ScReAl (Imma, No. 74) by a learned potential, which relaxed it where DFT didn't -> MLIP equilibrium volume V_0 17.03 Å^3/atom, formation energy E_f from a purely MLIP-based relaxation -0.424 eV per atom, ML-potential energy above competing phases at the potential's own optimised structure 21 meV per atom
ordered Na0.25Li0.75I (Pca21, No. 29) by r2SCAN+rVV10 -> mass per unit volume 3.34 g/cc, cohesive energy (E_coh) 2.84 eV per atom